1. amorphous InGaZnO4, In atom (bonded to 6 O at 2.08 to 2.45 Å), defect-free, quenched sample 7: HSE06 on r2SCAN geometries (remark: such values missed their lab check, which had only other elements; a learned potential made the glass) ¹¹⁵In NQCC (C_Q) 326 MHz